## Sc4CuAuAg6 (I4mm)
HSE06 results
remark: doubtful: it includes the strain energy of another functional's geometry
energy of mixing from Sc2AuAg3 and Sc2CuAg3 in the P4mm structure: -1.315 meV/atom